At the LDA level, intermetallic NiAl3 (C2/m) shows an electronic density of states near the Fermi level (within about 0.2 eV) of 0.468 states/eV per atom and an avg. Fermi velocity vF of 6.721 10⁵ m/s. At the GGA-PBEsol level, Ag4SnSb (P4/mmm) (+1.5% biaxial strain in the (110) plane) shows an electronic density of states near the Fermi level (within about 0.2 eV) of 0.338 states/eV per atom and a ⟨σ∥⟩ (tension positive) of 1.905 GPa. According to HSE, intermetallic NbMo (Imma) has an electronic density of states near the Fermi level (within about 0.2 eV) of 0.491 states/eV per atom and an avg. Fermi velocity vF of 7.519 10⁵ m/s. According to optB88-vdW, BaAu3Ga (I4mm) has an electronic density of states near the Fermi level (within about 0.2 eV) of 0.444 states/eV per atom. At the LDA level, intermetallic PtAg3 (Pm-3m) (at 2 GPa) (remark: doubtful) shows an electronic density of states near the Fermi level (within about 0.2 eV) of 0.303 states/eV per atom. At the vdW-DF-cx level, Pt3TeS2Se3 (Cm) (-2% uniaxial strain along [010]) shows an electronic density of states near the Fermi level (within about 0.2 eV) of 0.118 states/eV per atom. At the vdW-DF2 level, CaMoAsO6 (P312) (on the lattice of BaMoAsO6) shows an electronic density of states near the Fermi level (within about 0.2 eV) of 0.442 states/eV per atom. According to optB88-vdW, Y3Ru2Ni (P4/mmm) (+2% biaxial strain in the (110) plane) has an electronic density of states near the Fermi level (within about 0.2 eV) of 0.463 states/eV per atom. At the r²SCAN level, intermetallic TaNb2W2Mo (Cmmm) shows an electronic density of states near the Fermi level (within about 0.2 eV) of 0.680 states/eV per atom. According to BEEF-vdW, WMoSiGe3 (Cm) (+1% uniaxial strain along [100]) has an electronic density of states near the Fermi level (within about 0.2 eV) of 0.205 states/eV per atom. According to vdW-DF-cx, Cu (R-3m) has an electronic density of states near the Fermi level (within about 0.2 eV) of 0.290 states/eV per atom, an avg. Fermi velocity vF of 10.57 10⁵ m/s and an energy relative to fcc of 5.28 meV per atom. According to HSE06+D3(BJ), SnMoS3Te (P3m1) (remark: doubtful) has an electronic density of states near the Fermi level (within about 0.2 eV) of 0.205 states/eV per atom.